- Ni substituting for Al at the coincidence interface of NiAl(110) with bcc Ta(110), one antisite per 0.70 nm² of interface, 2:3 surface-cell match, rotation angle 0°, Ta under 0.1% and 0.1% in-plane strain: r²SCAN (remark: not checked against measurements; an idealized interface, with no sites tried inside the Ta; the conductor would break within itself first) free-surface segregation energy from a substitutional site in bulk NiAl (negative if bound) (antisite atom on the Ta fracture surface) 1.21 eV
- P substituting for Al at the coincidence interface of NiAl(110) with Ru(0001), one solute atom per 0.93 nm², matched at 8:15 surface cells, rotated by 30°, Ru strained by -0.2% and -2.2%: r²SCAN (remark: not checked against measurements; an idealized interface, with no sites tried inside the Ru; the conductor would break within itself first) free-surface segregation energy from a substitutional site in bulk NiAl (negative if bound) (solute on the Ru fracture surface) -0.69 eV
- Cl substituting for Al at the coincidence interface of NiAl(110) with Si-terminated 3C-SiC(111), 1.16 nm² of interface per solute atom, surface cell ratio 10:14, relative rotation 10.9°, residual SiC strain 1.4% / -0.6%: r²SCAN (remark: not checked against measurements; an idealized interface, with no sites tried inside the SiC; includes a transfer of charge that parted faces wouldn't have) segregation energy at the SiC fracture surface relative to substitutional solute in bulk NiAl (negative if favourable) -4.97 eV
- Si substituting for Al at the coincidence interface of NiAl(110) with Ta-terminated WC-type TaN(0001), 1.51 nm² of interface per solute atom, surface cell ratio 13:20, relative rotation 16.1°, residual TaN strain 1.5% / -0.6%: r²SCAN (remark: not checked against measurements; an idealized interface, with no sites tried inside the TaN; the host has moments that may be an artifact; the conductor would break within itself first) segregation energy at the TaN fracture surface relative to substitutional solute in bulk NiAl (negative if favourable) 1.53 eV
- Si substituting for Ni at the coincidence interface of NiAl(110) with O-terminated α-quartz SiO2(0001), one solute atom per 1.74 nm², matched at 15:8 surface cells, rotated by 30°, SiO2 strained by 2.9% and 0.8%: r²SCAN (remark: not checked against measurements; an idealized interface, with no sites tried inside the SiO2; the partner has distorted; the conductor would break within itself first; the fracture surfaces are metastable; the bare oxygen-rich face may have a lower form) free-surface segregation energy (substitutional, bulk NiAl reference, solute on the NiAl fracture face, negative = binding) -3.46 eV
- S substituting for Al at the metastable form of the coincidence interface of NiAl(110) with N-terminated wurtzite AlN(000-1), 0.93 nm² of interface per solute atom, surface cell ratio 8:11, relative rotation 12.4°, residual AlN strain 3.7% / -2.7%: r²SCAN (remark: not checked against measurements; an idealized interface, with no sites tried inside the AlN; the clean interface may be only metastable; the conductor would break within itself first; the fracture surfaces are metastable) free-surface segregation energy (substitutional, bulk NiAl reference, solute on the NiAl fracture face, negative = binding) -3.56 eV